Simulation summary

formula  case  theory  theoretical band gap [eV]
Ti2Pt  thin film exposing the (100) face, about 8 Å thick, with Ag for the outermost Pt  PBEsol  0.00